LAK on r2SCAN geometries predicts that an O atom (bonded to 2 In and 2 Zn; 3.03 Å from the defect) at an O vacancy holding one H (charge +1; as H on metal; the missing O was bonded to 3 In and 1 Zn; nearest metals Zn at 1.8 Å, In at 2.2 Å, In at 2.3 Å, In at 2.5 Å and In at 3.6 Å) in amorphous phase of In-Ga-Zn-O with 5:1:3 cation stoichiometry (remark: such values missed their lab check; a learned potential made the glass; the sign means little, as η is near 1) has a NQCC C_Q for ¹⁷O of -2.16 MHz.
optB88-vdW//rev-vdW-DF2 gives Al(acac)(CH3)2 adsorbed on Ru(10-15) (acac: acetylacetonate) (remark: the same calculation in rev-vdW-DF2 missed its lab check; some starts fell apart, so it may be short-lived) a ΔE_ads (negative for stable adsorption) of -2.70 eV and a formation energy referenced to solid Al and gas-phase CH4, H2O and H2 of 1.61 eV.
r2SCAN+rVV10 gives the reaction O-SiH(NMe2)2* + H2O2 → O-Si(NMe2)2(OH)* + H2O (oxidant's insertion; following O-H* + SiH(NMe2)3 → O-SiH(NMe2)2* + HNMe2; the grafted Si is bonded to one O of the surface) on silanol-terminated SiO2(101) in the α-cristobalite structure, αOH = 4.9 OH/nm² (single silanols only) (1.63 nm² surface cell) a d(Si-O) of the new bond, product of 1.64 Å and a d(H-O) of the new bond, product of 0.96 Å.
r2SCAN predicts that Y-doped InGaZnO4 (R3m, 25% of Ga sites substituted, 3.1×10²¹ cm⁻³) (crystalline, Ga and Zn in distinct layers, ordered neutral dopants, lattice constants fixed at pristine r2SCAN values, SOC neglected) (remark: not checked against measurements) has a dopant-induced VB edge shift (host-core reference) of 0.017 eV, a VBM spectral weight of 94 %, an Y character of the VBM of 0.7 %, a change in CBM energy due to doping, with the host atom cores as reference of 0.198 eV, a retained spectral weight at the conduction band minimum (CBM) of 88 % and a CBM weight on Y of 2.8 %.
ωB97M-V/SMD//B3LYP-D4 predicts that the aqueous cleavage of the Hf-N bond of Hf(NH2)3-NHHf(NH2)3 (a cluster model of a nitrogen-rich nitride of Hf) by HF2⁻ (1 M etchant, 3 more waters treated explicitly, bond from the metal to the incoming group forms first) (remark: this method missed its lab check; the metal has fewer neighbors than in many solids, so may react far more easily than its film; the metal may hold too few waters; ωB97M-V's barriers on metals are below measured ones; forms with a further bridge, which can be much lower, were left out) has a gas-phase electronic contribution to the activation free energy at 25 °C of 67.6 kJ mol⁻¹, a continuum solvation term of the activation Gibbs energy ΔG‡ at 25 °C of -21.4 kJ mol⁻¹, a zero-point correction to the Gibbs free energy barrier at 25 °C of -2.2 kJ mol⁻¹, a ΔH_therm contribution to ΔG‡(25 °C) of -1.7 kJ mol⁻¹ and an entropic contribution (−TΔS‡) to the Gibbs free energy of activation at 25 °C of 3.2 kJ mol⁻¹.
r2SCAN predicts that a free-standing 0.59 nm diameter [001] nanowire of IrSi (space group Pnma) (12 atoms per repeat, as Ir6Si6, 300 K, current along the wire) (remark: not checked against measurements; partly reconstructed from the ideal cut; magnetic here, unlike the bulk, perhaps spuriously; its moments gain little, and may vanish with more k-points) has a Sharvin conductance at a Fermi-level offset of -0.2 eV of 2.39 G₀, a Sharvin conductance at a Fermi-level offset of -0.1 eV of 2.48 G₀, a Sharvin conductance at a Fermi-level offset of +0.1 eV of 1.99 G₀ and a Sharvin conductance at a Fermi-level offset of +0.2 eV of 1.75 G₀.
PBE0-D3(BJ)/SMD//B3LYP-D4 gives the aqueous oxidation of the Si-Si bond of SiH-Si across the dimer of a nine-atom cage cut from Si(100) and capped with H (a cluster model of silicon) by peracetic acid (single-step oxidation in 1 M etchant, 3 extra water molecules treated explicitly) (remark: this method missed its lab check) an effective activation Gibbs energy at 25 °C (maximum rise above the lowest preceding minimum, reactants included) of 99.8 kJ mol⁻¹ and a common logarithm of the transition-state theory (TST) rate per bond per second in 1 molar etchant at 25 °C of -4.7.
PBEsol on r2SCAN geometries gives an extra Zn atom in amorphous Al3O3N (charge +1, Fermi level at mid-gap, mean over cells' lowest sites) (remark: not checked against measurements; a learned potential made the glass; the glass settled further in some cells) a heat of solution relative to bulk Zn of 1.96 eV and a solution energy relative to a free Zn atom of 0.37 eV.
rev-vdW-DF2 predicts that O-precovered Mo(110) (11.4 O per nm²) with adsorbed Mo(CO)6 (surface cell area 1.75 nm²) (remark: the layer rearranges into a higher form than its reference, and a lower one may exist; the layer has a lower arrangement that the search missed) has a shortest bond from adsorbate Mo to surface Mo of 2.94 Å, a shortest C–Mo bond length between adsorbate and surface of 2.09 Å, a shortest O–Mo bond length between adsorbate and surface of 2.10 Å, a maximum Mo–C bond distance in the adsorbate of 2.23 Å and a maximum C–O bond distance in the adsorbate of 1.36 Å.
r2SCAN+rVV10 gives the reaction SiH2Cl2(g) → SiH2Cl* + Cl* (dissociative adsorption) at two neighbouring top atoms (bare Si and bare Si) on 4H-polytype SiC(0001) otherwise covered by H (0.98 nm² surface cell) (remark: this method missed its lab check on barriers; a spin crossing wasn't calculated; its electronic state is in doubt) an activation barrier from the adsorbed state of 0.14 eV, a TS energy vs. separated reactants of -0.15 eV, a reverse activation energy of 2.88 eV and an effective energy barrier (largest climb from any state to any later state on the path) of 0.14 eV.
LDA predicts that La-doped layered hexagonal GaN (33.3% of cation sites, layers held flat) (+1% biaxial strain relative to the wurtzite phase's (0001) plane, one Ga32La16N48 SQS cell) (remark: not checked against measurements) has a relative energy with respect to the wurtzite film of 305.4 meV per formula unit.
B3LYP-D4/C-PCM gives the first transition state in the aqueous cleavage of the Ge-Si bond of Ge(OSiH3)3-SiH3 (a cluster model of SiGe under its native oxide) by HF2⁻ (3 further explicit waters, etchant at 1 mol/L, associative path; at this point: Ge-F forms and 2 H transfers) a d(Ge–Si) for the bond to the leaving group of 2.378 Å, a magnitude of the imaginary wavenumber of 151 1/cm, a length of the forming Ge–F bond of 2.656 Å and an attack angle relative to the bond to the leaving group of 68 °.
r2SCAN gives a Zn atom (bonded to 4 O; 2.66 Å from the defect) at interstitial H (charge -1; as a hydroxyl; nearest metals Zn at 2.6 Å, Zn at 2.6 Å, Zn at 2.6 Å, Zn at 2.7 Å and Zn at 2.7 Å) in amorphous Ga-Zn-O with Ga:Zn = 2:1 (remark: such values missed their lab check; a learned potential made the glass; metals trap two of the electrons, and in HSE06 such forms are almost never as stable as charge +1; includes a lasting rearrangement of the glass) a ⁶⁷Zn quadrupole coupling C_Q (eQV_zz/h) of 16.1 MHz and a quadrupole asymmetry parameter η of 0.64.
PBE0-D3(BJ) predicts that gaseous [GaMe2(OMe)]2 has a permanent electric dipole moment of 0.09 D, a HOMO level of -7.02 eV, a theoretical ε_LUMO − ε_HOMO of 6.66 eV, a ZPE of 601.2 kJ mol⁻¹, a standard molar entropy at 298 K of 579 J/(mol K) and a harmonic wavenumber of the strongest infrared band of 1104 1/cm.
ωB97X-D3(BJ) gives the reactant complex (RC) for ScCl3 + (CH3)2NNH2 → Sc(CH3N(CH3)NH)Cl2 + HCl (protolysis, gas phase) (spin singlet) a ΔS(298 K, 1 bar) relative to separated reactants of -166.8 J/(mol K) and a q_Hirshfeld (first reactant fragment) of -0.47 e.
HSE06 on r2SCAN geometries gives an O atom (bonded to 1 In and 2 Ga; 2.93 Å from the defect) at an O vacancy (charge +2; the missing O was bonded to 3 In; nearest metals In at 2.3 Å, In at 2.4 Å, In at 3.0 Å, Ga at 3.5 Å and In at 3.6 Å) in low-density amorphous InGaZnO4 (5.53 g/cm³) (remark: such values missed their lab check; a learned potential made the glass; includes a lasting rearrangement of the glass) a NQCC C_Q for ¹⁷O of 4.89 MHz.
r2SCAN ΔSCF gives a metal with a share of the trapped electrons at an O vacancy holding one H (charge -1; with two electrons trapped on metals) in amorphous In-Ga-O with In:Ga = 3:1 (remark: not checked against measurements; a learned potential made the glass; most sites may ionize in a larger cell; most sites are probably less stable than at charge +1) a site-to-site variation (1σ) in the Ga 2p core-level shift across the 6 sites where the atom in question is Ga of 0.27 eV.
r2SCAN+rVV10 gives the reaction [C6H5N]H* + AlMe3 → [C6H5N]AlMe2* + CH4 (AlMe3 = trimethylaluminium) at a full inhibitor layer of aniline (bound by aniline + OH* → C6H6N* + H2O; 4.5 per nm²) on OH-terminated amorphous Al2O3 (7.2 OH nm⁻²) (1.11 nm² supercell) (remark: one patch of a glass that a learned potential made; the slab has a lower form) an interatomic distance between the reacting hydrogen and carbon atoms at the transition state of 1.41 Å, an interatomic distance between the reacting aluminum and nitrogen atoms at the transition state of 1.98 Å, an interatomic distance between the reacting nitrogen and hydrogen atoms at the transition state of 1.31 Å and an interatomic distance between the reacting aluminum and carbon atoms at the transition state of 2.11 Å.
r2SCAN on r2SCAN+rVV10 geometries predicts that a slab model of the orthorhombic Pca21 ZrO2 (001) surface (free-standing, 6 cation layers) (polar axis c, 1×2 cell, with 2 × (OH⁻ added on the positive face and H⁺ added on the negative face), doped with 1 Al for Zr and 1 interstitial H per 53 Å² cell, dopants in the middle layers) (remark: not checked against measurements; sensitive to the arrangement of H; its sign can depend on which middle layer the dopants took) has a dopant-induced shift in the vacuum-level step ΔE_vac (P+ surface minus P− surface) of 0.14 eV.
scalar-relativistic r2SCAN predicts that an isolated Ar⁰–Cs⁰ atom pair (different orbitals for different spins, lowest state found) has a ⟨S²⟩ at 3.25 Å of 0.75, a ⟨S²⟩ at 3.5 Å of 0.75 and a ⟨S²⟩ at 3.75 Å of 0.75.
r2SCAN on HSE06 geometries predicts that Al on Zr's site in monoclinic ZrO2 (space group P21/c) (charge 0, spin 1/2, about C1 symmetry, nucleus: O with 1 Al at 2.11 Å and 2 Zr at 2.32 to 2.34 Å, with the most spin) (remark: a lower, rearranged state exists; in a test radical the isotropic part was over 25% off the all-electron value) has a ¹⁷O Fermi contact term of -97.1 MHz and an anisotropic part b of the ¹⁷O hyperfine interaction (A∥ = a_iso + 2b) of -120 MHz.
r2SCAN predicts that an O atom (bonded to 1 In and 2 Ga; to 2 In and 2 Ga without the defect; 2.31 Å from the defect) at an O vacancy holding one H (charge +1; as H on metal; the missing O was bonded to 1 In and 2 Ga; nearest metals Ga at 1.8 Å, In at 2.0 Å, Ga at 2.7 Å, Ga at 3.0 Å and In at 3.2 Å) in amorphous In-Ga-O with In:Ga = 1:1 (remark: not checked against measurements; a learned potential made the glass; without the cell's charged background, about 0.2 eV higher per unit of positive charge; with the core hole its sign may differ) has an initial-state contribution to the O 1s binding energy shift from the average over O atoms in the defect-free film of 0.18 eV and an O 1s binding energy shift without final-state effects, relative to the same atom in the absence of the defect of 0.04 eV.
ωB97M-V//ωB97X-D3(BJ) predicts that the gas-phase dissociative electron attachment e⁻ + iPr-amd → CH3CHNC(CH3)NCH(CH3)2⁻ + CH3 (parent molecule: the neutral radical of the N,N'-diisopropylacetamidinato ligand) (remark: not checked against measurements) has a thermochemical onset at 0 K of 1.09 eV.
scalar-relativistic CCSD(T) predicts that an isolated pair of neutral Ga atoms (lowest electronic state found, relative to the separate atoms) (remark: not checked against measurements) has an interatomic potential at 0.7 Å of 484.8 eV, an interatomic potential at 0.8 Å of 292.5 eV, an interatomic potential at 0.9 Å of 171.8 eV, an interatomic potential at 1 Å of 102.2 eV, an interatomic potential at 1.1 Å of 62.62 eV and an interatomic potential at 1.2 Å of 39.35 eV.
DD-RSH-CAM predicts that a Mo interstitial in t-hafnium oxide (remark: a lower state may be missing; less sure for a partly filled d or f shell; this method missed its lab check) has a (+3/+2) defect level above the top of the valence band of 3.47 eV, a (+3/+2) defect level below the bottom of the conduction band of 3.85 eV, a (+2/+1) defect level above the top of the valence band of 5.20 eV, a (+2/+1) defect level below the bottom of the conduction band of 2.12 eV, a (+1/0) defect level above the top of the valence band of 5.44 eV and a (+1/0) defect level below the bottom of the conduction band of 1.88 eV.
r2SCAN+rVV10 gives Mo(CO)6 adsorbed on a full inhibitor layer of 1,3-dimethylimidazol-2-ylidene (bound by IMe → C5H7N2* + ½ H2; 3.4 per nm²), less one molecule per cell, on bare W(110) (1.48 nm² cell) (remark: the adsorbed molecule has taken so much charge that it has all but reacted) a shortest carbon–tungsten distance, from the molecule to the surface of 1.97 Å, an elevation of the precursor's Mo above the highest non-hydrogen atom of the undisturbed layer of -1.7 Å and a net Bader charge of the adsorbed molecule of -4.07 e.
r2SCAN+rVV10 predicts that wurtzite Zn0.67Mg0.33O with Ca on 4.17% of the cation sites (stress-free, one quasi-random Zn30Mg16Ca2O48 cell) (remark: not checked against measurements) has a low-frequency dielectric constant for E ⊥ c, clamped cell of 7.23 and a κ33 (static, fixed strain) of 8.37.
r2SCAN+rVV10 on rescaled r2SCAN geometries gives Cl trapped at a vacancy of Al in AuAl2 (space group Fm-3m) (Cl next to 4 Au and 6 Al, including the vacancy's formation, Cl taken from Cl2 gas, removed Al referred to the pure element) (remark: not checked against measurements) a solution energy E_sol excluding zero-point energy of 1.77 eV and a solution energy E_sol with r²SCAN ZPE of 1.78 eV.
r2SCAN+rVV10//rev-vdW-DF2 predicts that the dissociation of MoO2Br2* into MoOBr2* and O* on Si-terminated hexagonal MoSi2(10-11) (remark: the same calculation in rev-vdW-DF2 missed its lab check) has an activation energy from the adsorbed reactant of 0.85 eV and a transition-state energy referenced to the vapor-phase reactant of -3.03 eV.
LAK on r2SCAN geometries predicts that a Zn atom (bonded to 4 O at 1.93 to 2.05 Å) in amorphous Ga-Zn oxide (Ga:Zn = 1:2) (defect-free, quenched sample 1) (remark: such values missed their lab check; a learned potential made the glass) has a ⁶⁷Zn quadrupole coupling C_Q (eQV_zz/h) of 21.0 MHz.
r2SCAN predicts that a freestanding 1.05 nm (110) film of cubic ruthenium aluminide (space group Pm-3m, no. 221) (5-layer slab) (remark: magnetic here, unlike the bulk, perhaps spuriously; functionals differ widely on its moments) has a highest atom-resolved magnetic moment of 0.46 μ_B, a lowest site magnetic moment (largest moment taken as positive) of -0.01 μ_B and a Σμ_i over all atoms in the 10-atom cell of 1.17 μ_B.
r2SCAN+rVV10 predicts that COS on the Si(100)-(2×1):H surface, one H on every dimer atom (adsorbed without dissociation, 0.85/nm²) (remark: at best metastable, as a reacted form is lower in r2SCAN+rVV10) has an E_def(surface) of 0.00 eV, an adsorbate preparation energy of 0.00 eV, an interaction energy of the strained adsorbate and surface in the distortion/interaction analysis of -0.19 eV, an adsorption energy contribution from nonlocal vdW correlation of -0.14 eV, a ΔE_ZPE on adsorption of 0.01 eV and a highest harmonic vibrational frequency of the adsorbate of 2104 1/cm.